Simulation summary

compound  symmetry  functional  ΔE<sub>f</sub> [eV per atom]
Y<sub>4</sub>SiAs<sub>2</sub>Se  #119  MACE-MPA-0 (machine-learned potential)  -1.44
Ni<sub>2</sub>Co<sub>6</sub>PtIr  #6  PET-OMat-S (machine-learned potential)  0.06
Zn<sub>2</sub>Sn<sub>2</sub>PBi<sub>2</sub>Sb  #1  PET-OMAD-S (machine-learned potential)  0.02
Ta3Nb3S8  Pm  PET-MAD-S 1.6 (machine-learned potential)  -1.27